Simulation summary

compound & space group & theory & result \\
\hline
Bi$_{25}$O$_{24}$Cl$_{27}$ & Cm & r2SCAN+rVV10 & density 7.24 g/cm³; energy above competing phases 10 meV/atom; cohesive energy 3.68 eV/atom \\
thallium chromium oxide (TlCrO$_{2}$) & P2$_{1}$/m & r2SCAN+rVV10 & density 7.61 g/cm³; cohesive energy 4.78 eV/atom \\
KH$_{2}$SCl & Pmma & r2SCAN+rVV10 & density 1.60 g/cm³; energy above competing phases 39 meV/atom; cohesive energy 2.98 eV/atom \\
La$_{2}$GdO$_{4}$Cl & P4/mmm & r2SCAN+rVV10 & density 6.11 g/cm³; energy above competing phases 108 meV/atom; cohesive energy 6.76 eV/atom \\
ordered K$_{0.5}$Na$_{0.5}$MnO$_{2}$ & Pmn2$_{1}$ & r2SCAN+U+rVV10 & density 4.14 g/cm³ \\
vanadium molybdenum bromide (VMoBr$_{6}$) & P$\bar{6}$ & r2SCAN+rVV10 & density 4.96 g/cm³; cohesive energy 3.39 eV/atom \\
ZrNbN2 & P63/mmc & r2SCAN meta-GGA & density 7.78 g/cm³; cohesive energy 6.95 eV/atom; states at Fermi level 0.52 per eV per atom \\
Na2NiInF7 & Imma & r2SCAN meta-GGA & density 4.01 g/cm³; energy above competing phases 14 meV/atom; cohesive energy 4.14 eV/atom \\